DFT results

When Cd₃Hg₂Au₄ [#139] is calculated with DFT-r2SCAN, the E_form is -0.1 eV per atom. When SiAsS [Pnna] is calculated with HSE06+D3, the computed smallest direct gap is 3.24 eV, the computed fundamental gap including spin–orbit effects is 3.01 eV, the D_calc is 3.38 g/cm³ and the ΔE vs. competing phases is 16 meV per atom. We ran DFT-r2SCAN on Pd₇MgSi₂ [#139] and found that its computed energy gap is 0.0 eV. When MoNa₃O₅ [#138] is calculated with r2SCAN+U (remark: the magnetic order is undecided), the max. atomic moment is 0.87 Bohr magnetons, the magnetic polarization J is 0.09 T and the min(E_non-FM) − E_FM is 0.0 meV per magnetic atom. When the (101) surface of Rh2GeAs [Pmn21] (slab: large) is calculated with the study of adsorption in BEEF-vdW (on RPBE's structures), the σ_BEEF-vdW(ΔE_ads(H)) is 0.05 eV, the σ_BEEF-vdW(ΔE_ads(S)) is 0.13 eV and the BEEF-vdW ensemble uncertainty in the adsorption energy difference between H and S is 0.11 eV. We ran DFT-r2SCAN on RhNbSi [#62] and found that its E_form is -0.9 eV per atom. When the MnTaSb(111) surface [#216] is calculated with DFT-r2SCAN, the specific surface energy is 1.8 J/m^2. When V₂LaSr₂O₇ [#139] is calculated with DFT-r2SCAN, the shear elastic modulus is 86 GPa and the tensile modulus is 219 GPa. We ran r2SCAN+rVV10 on V₇S₁₅ [#2] and found that its B_0 is 48 GPa. When AgMn2InTe4 [I-42m] is calculated with r2SCAN+rVV10, the D_calc is 5.46 g/cm³, the ΔE vs. competing phases is 14 meV per atom and the cohesive energy (E_coh) is 3.28 eV per atom. When the VZn₄Li₃S₈(111) surface [#81] is calculated with DFT-r2SCAN, the specific surface energy is 0.5 J/m^2. When V₂MnMgO₈ [#12] is calculated with r2SCAN+U (remark: the magnetic order is undecided), the max. atomic moment is 2.59 Bohr magnetons, the magnetic polarization J is 0.25 T and the min(E_non-FM) − E_FM is 0.0 meV per magnetic atom. When Ta3Ru12Ga10Ge [Cmmm] is calculated with DFT-r2SCAN, the magnetic moment per atom is 0.0 μB/atom. We ran DFT-r2SCAN on Ta3V4C5As3 [P3m1] and found that its max. atomic moment is 0.46 Bohr magnetons, its magnetic polarization J is 0.00 T, its abs(P(E_F)) is 0.00 % and its min(E_non-FM) − E_FM is -6 meV per magnetic atom. When PbGd8O13 [P21/m] is calculated with DFT-HSE06, the computed energy gap is 3.5 eV. We ran r2SCAN+rVV10 on TlHo₂As₃O₁₂ [#70] and found that its D_calc is 6.85 g/cm³ and its ΔE vs. competing phases is 20 meV per atom.